formula  symmetry  method  remark  K/μ  longitudinal sound velocity v_L [km/s]  transverse sound velocity [km/s]  v_m [km/s]  θ_D [K]  minimal lattice thermal conductivity (k_min) [W/m-K]
La2Ru2In  C2/c  r2SCAN  metallic, and in good metals electrons carry most of the heat  2.44  3.71  1.91  2.14  221  0.50
Y4AsSe3  I4/mmm, tetragonal  r2SCAN  metallic, and in good metals electrons carry most of the heat  1.83  4.98  2.80  3.12  322  0.71
GdAu2  I4/mmm, tetragonal  r2SCAN  metallic, and in good metals electrons carry most of the heat  3.03  3.21  1.53  1.73  185  0.45
CaNi4Ge  Cmmm, orthorhombic  r2SCAN  metallic, and in good metals electrons carry most of the heat  2.10  5.73  3.09  3.45  428  1.2
ErPdSi  Pmmn, orthorhombic  r2SCAN  metallic, and in good metals electrons carry most of the heat  2.10  4.72  2.55  2.85  322  0.79
YCo2GeSi  I4mm, tetragonal  r2SCAN  metallic, and in good metals electrons carry most of the heat  1.54  6.37  3.76  4.16  503  1.3
Hf2VFe3  R-3m, rhombohedral  r2SCAN  metallic, and in good metals electrons carry most of the heat  1.63  4.77  2.77  3.07  372  0.95
ordered FeSe1.5S0.5  Pm, monoclinic  r2SCAN  -  1.22  6.39  4.00  4.40  523  1.3
Ca2RhIn6  P-3m1, trigonal  r2SCAN  metallic, and in good metals electrons carry most of the heat  3.51  3.47  1.58  1.78  182  0.44
CeScO3  Pnma  r2SCAN+U  -  1.98  6.93  3.81  4.24  535  1.5
LaSc2Cu6  P6/mmm  r2SCAN  metallic, and in good metals electrons carry most of the heat  3.91  4.16  1.82  2.05  237  0.65
La3IrAl3Ge2  P-62m, hexagonal  r2SCAN  metallic, and in good metals electrons carry most of the heat  1.78  4.58  2.60  2.89  304  0.68
Mg4CdS5  I-4m2  r2SCAN  -  2.96  5.73  2.76  3.11  324  0.77
Ca6Ag2N  P21/c, monoclinic  r2SCAN  metallic, and in good metals electrons carry most of the heat  2.22  4.03  2.14  2.39  234  0.50
Y3Pd2CuAl3  P-62m, hexagonal  r2SCAN  metallic, and in good metals electrons carry most of the heat  2.22  5.14  2.73  3.05  337  0.81
HP-KB3O5  -  r2SCAN  -  1.22  6.98  4.37  4.81  658  1.8
LaIrSb2  Cmmm, orthorhombic  r2SCAN+rVV10  metallic, and in good metals electrons carry most of the heat  2.31  3.99  2.09  2.34  238  0.53
Pt2Ta9S6  P-62m, hexagonal  r2SCAN  metallic, and in good metals electrons carry most of the heat  2.66  4.31  2.16  2.42  271  0.68
Ba2Pt3AgGe4  P-4m2, tetragonal  r2SCAN  metallic, and in good metals electrons carry most of the heat  2.60  3.78  1.91  2.14  230  0.55
SrRhSn3  I4mm, tetragonal  r2SCAN  metallic, and in good metals electrons carry most of the heat  2.78  3.84  1.89  2.12  214  0.49
NdPdCd2  Cmcm, orthorhombic  r2SCAN  metallic, and in good metals electrons carry most of the heat  2.62  3.71  1.86  2.09  220  0.52
BaPdO3  P63mc, hexagonal  r2SCAN  -  2.63  4.05  2.03  2.28  275  0.74
Ba6Pd2AgAu  R3, rhombohedral  r2SCAN  metallic, and in good metals electrons carry most of the heat  2.41  2.48  1.28  1.43  122  0.23
ErZnTl  P63/mmc, hexagonal  r2SCAN  metallic, and in good metals electrons carry most of the heat  1.59  3.52  2.06  2.28  242  0.54